First-principles data

Ge1 O8 Si1 Sn2 (space group Immm), neutral O vacancy (next to 1 Si and 2 Sn), 24-atom supercell, referenced to the pure elements / revTPSS / formation energy: 3.91 eV
Cu2 In1 O4 Sc1 (space group P-3m1), neutral In vacancy, biaxially strained by -1% in the (0001) plane, supercell of 32 atoms, pure-element chemical potentials / DFT (LDA) (remark: doubtful: it includes the strain energy of another functional's geometry) / formation energy: 6.49 eV
Ge1 O4 Si1 (space group Cmmm), neutral interstitial F, 24-atom supercell, referenced to the pure elements / SevenNet-0 (machine-learned potential) / formation energy: 2.84 eV
GdScSi2 (space group Amm2), neutral Si vacancy (site 1 of 2), 28-atom cell, from the pure elements / DFT-r2SCAN (remark: doubtful: it includes the strain energy of another functional's geometry) / formation energy: 2.22 eV
Cu5 In3 O4 (space group P2), neutral interstitial H, 24-atom supercell, referenced to the pure elements / DFT-r2SCAN (remark: doubtful: it includes the strain energy of another functional's geometry) / formation energy: -0.06 eV
seifertite (silica), neutral O vacancy, Si-rich limit, 24-atom supercell / PBE+D3(BJ) / formation energy: 2.46 eV
Mo1 S2 Se2 Ti1 (space group P3m1), neutral Mo antisite on the Ti site, 24-atom supercell, referenced to the pure elements / PET-MAD-S 1.6 (machine-learned potential) (remark: doubtful: it includes the strain energy of another functional's geometry) / formation energy: 1.57 eV
RbMnSb (space group P4/nmm), neutral Rb vacancy, under -1.5% of biaxial strain in the (001) plane (on the ordered crystal's own axes), 24-atom cell, from the pure elements / DFT-PBEsol / formation energy: 1.19 eV
Ge3 Si2 Sn1 (space group P3m1), neutral Sn vacancy, 24-atom supercell, referenced to the pure elements / WC (remark: doubtful: it includes the strain energy of another functional's geometry) / formation energy: 1.97 eV
Mo1 Se4 Ta1 (space group P-6m2), neutral Se vacancy (next to 3 Ta), 24-atom supercell, referenced to the pure elements / PET-OMAD-S (machine-learned potential) (remark: doubtful: it includes the strain energy of another functional's geometry) / formation energy: 2.84 eV
C2 Ta1 Ti1 (space group R-3m), neutral Ta antisite on the Ti site, 28-atom supercell, referenced to the pure elements / DFT-PBEsol / formation energy: 0.55 eV
Cd1 Mg1 S4 Zn2 (space group Amm2), neutral Cd vacancy, 32-atom supercell, referenced to the pure elements / DFT-PBEsol / formation energy: 3.91 eV
C3 Hf2 N1 Ti2 (space group R-3m), neutral Ti vacancy, 32-atom supercell, referenced to the pure elements / DFT-PBEsol / formation energy: 9.14 eV
GeSc2SeTe3, neutral Ge vacancy in a sheet, 28-atom cell, from the pure elements / MACE-MPA-0 (machine-learned potential) / formation energy: 1.01 eV
Ga1 In1 Se1 Te1, neutral Se antisite on the Te site in a sheet, 36-atom supercell, referenced to the pure elements / PET-MAD-S 1.6+D3(BJ) (machine-learned potential) / formation energy: -0.65 eV
GeSi3C3Sn (space group P3m1), neutral Si vacancy (next to 4 C), 32-atom cell, from the pure elements / RPBE (remark: doubtful: it includes the strain energy of another functional's geometry) / formation energy: 3.67 eV
Nb1 O10 Ta2 V1 (space group Pm), neutral Nb antisite on the Ta site (site 1 of 2), 28-atom supercell, referenced to the pure elements / DFT-PBEsol / formation energy: 0.51 eV
Pt1 Rh1 (space group R-3m), neutral Pt vacancy, Pt-rich limit, 32-atom supercell / DFT-PBEsol / formation energy: 1.47 eV
Al5 Ga1 N6 (space group Cm), neutral Ga antisite on the Al site (site 3 of 5), 36-atom supercell, referenced to the pure elements / DFT-PBE / formation energy: 1.91 eV
Al1 As3 In1 Sc1 (space group P3m1), neutral native In interstitial, 24-atom supercell, referenced to the pure elements / PW91 (remark: doubtful: it includes the strain energy of another functional's geometry) / formation energy: 2.23 eV
RhF3 (rhodium trifluoride) (space group R-3c), neutral F vacancy, Rh-rich limit, 32-atom supercell / PET-OMat-S (machine-learned potential) / formation energy: 1.67 eV
Al2 F8 K1 Rb1 (space group Cmmm), neutral native F interstitial, 24-atom supercell, referenced to the pure elements / DFT-PBEsol / formation energy: 1.10 eV
C1 Ge2 Si7 (space group Cm), neutral Ge vacancy (next to 2 Ge and 2 Si), 30-atom supercell, referenced to the pure elements / DFT-PBE (remark: doubtful: it includes the strain energy of another functional's geometry) / formation energy: 1.32 eV
C1 N2 Zr3 (space group P-3m1), neutral N antisite on the C site, 24-atom supercell, referenced to the pure elements / DFT-PBEsol / formation energy: -2.01 eV